Within r2SCAN, hexagonal Al3TiZr5 (P6_3/mcm, hexagonal) is found to have a number of electrons in occupied 4d states per Zr atom of 3.2, a Zr 4d-band center vs. EF (occupied states) of -1.44 eV, a number of electrons in occupied 3d states per Ti atom of 2.8, a Ti 3d-band center vs. EF (occupied states) of -1.22 eV, a number of electrons in occupied 3p states per Al atom of 2.4 and an Al 3p-band center vs. EF (occupied states) of -2.00 eV.

Within r2SCAN, hexagonal AuBLaPt3 (P6/mmm, hexagonal) is found to have a number of electrons in occupied 5d states per Au atom of 9.6, an Au 5d-band center vs. EF (occupied states) of -4.76 eV, a number of electrons in occupied 2p states per B atom of 2.5 and a B 2p-band center vs. EF (occupied states) of -5.41 eV.

Within r²SCAN+rVV10, C10H10Br2Cl4CoN2 (P-1) is found to have a number of electrons in occupied 2p states per C atom of 2.5, an occupied C 2p band centre relative to the VBM of -6.06 eV, a number of electrons in occupied 4p states per Br atom of 4.9, an occupied Br 4p band centre relative to the VBM of -3.34 eV, a number of electrons in occupied 3p states per Cl atom of 5.6 and an occupied Cl 3p band centre relative to the VBM of -2.61 eV.

trigonal AgAsO6Se (P312, trigonal) was studied in r2SCAN, where its number of electrons in occupied 4d states per Ag atom equals 9.9, its occupied Ag 4d band centre relative to the VBM equals -1.10 eV, its number of electrons in occupied 4s states per As atom equals 0.7, its occupied As 4s band centre relative to the VBM equals -11.32 eV, its number of electrons in occupied 4p states per As atom equals 1.1 and its occupied As 4p band centre relative to the VBM equals -6.99 eV.

Within r²SCAN+rVV10, orthorhombic HgRa2Sb2 (Ibam, orthorhombic) is found to have a number of electrons in occupied 5d states per Hg atom of 9.9, an occupied Hg 5d band centre relative to the VBM of -7.32 eV, a number of electrons in occupied 5s states per Sb atom of 1.8, an occupied Sb 5s band centre relative to the VBM of -8.49 eV, a number of electrons in occupied 5p states per Sb atom of 4.7 and an occupied Sb 5p band centre relative to the VBM of -1.41 eV.

Ni3RhB2 (C2/m) was studied in r2SCAN, where its number of electrons in occupied 3d states per Ni atom equals 8.8, its Ni 3d-band center vs. EF (occupied states) equals -2.37 eV, its number of electrons in occupied 4d states per Rh atom equals 8.3, its Rh 4d-band center vs. EF (occupied states) equals -2.99 eV, its number of electrons in occupied 2p states per B atom equals 2.6 and its B 2p-band center vs. EF (occupied states) equals -4.71 eV.

monoclinic Na2CuV2O4F6·2H2O (P2_1/c, monoclinic) was studied in r²SCAN+U, where its number of electrons in occupied 1s states per H atom equals 0.3, its occupied H 1s band centre relative to the VBM equals -7.20 eV, its number of electrons in occupied 2p states per F atom equals 5.6 and its occupied F 2p band centre relative to the VBM equals -3.26 eV.

tetragonal GaNi2SiY (P4/nmm, tetragonal) was studied in r2SCAN, where its number of electrons in occupied 4d states per Y atom equals 2.1, its Y 4d-band center vs. EF (occupied states) equals -2.68 eV, its number of electrons in occupied 3d states per Ni atom equals 8.9, its Ni 3d-band center vs. EF (occupied states) equals -2.14 eV, its number of electrons in occupied 4s states per Ga atom equals 1.1 and its Ga 4s-band center vs. EF (occupied states) equals -6.76 eV.